Simulation summary

Ag2CdSnSTe3 (Cm, no. 8), Cm order with 50% unlike pairs | PBEsol | isotropic aggregate V_S: 1.521 km s⁻¹ | Θ_D (elastic): 163.7 K
Cs4RbKBi2 (P-62m, no. 189) | MACE-MPA-0 (machine-learned potential) | isotropic aggregate V_S: 0.972 km s⁻¹ | Θ_D (elastic): 84.14 K
Li2UO4 (Cmmm) | PBEsol | isotropic aggregate V_S: 2.096 km s⁻¹ | Θ_D (elastic): 298.2 K
TaNb2TiCo8 (P3m1, no. 156) | r2SCAN (remark: doubtful) | isotropic aggregate V_S: 2.579 km s⁻¹ | Θ_D (elastic): 369.1 K
Cr7Pb (I4/mmm) | PBEsol (remark: doubtful) | isotropic aggregate V_S: 3.243 km s⁻¹ | Θ_D (elastic): 457.4 K
ScNiO3 (R3c, no. 161) | r2SCAN | isotropic aggregate V_S: 3.789 km s⁻¹ | Θ_D (elastic): 584.2 K
LaCoSiP (P4/nmm, no. 129) | HSE06 | isotropic aggregate V_S: 3.069 km s⁻¹ | Θ_D (elastic): 381.8 K
NiAgIr6 (P4/mmm, no. 123) | PBEsol | isotropic aggregate V_S: 2.611 km s⁻¹ | Θ_D (elastic): 361.1 K
PuIr3B2 (P6/mmm, no. 191) | r2SCAN | isotropic aggregate V_S: 2.915 km s⁻¹ | Θ_D (elastic): 405.6 K
CoPd3 (P4/nmm, no. 129) | PBEsol | isotropic aggregate V_S: 2.525 km s⁻¹ | Θ_D (elastic): 353.8 K
AuCu2GeTe4 (Ama2) | SevenNet-0 (machine-learned potential) | isotropic aggregate V_S: 1.028 km s⁻¹ | Θ_D (elastic): 114.3 K
BaRuPtO6 (P-31m) | SevenNet-l3i5 (machine-learned potential) | isotropic aggregate V_S: 2.168 km s⁻¹ | Θ_D (elastic): 291.1 K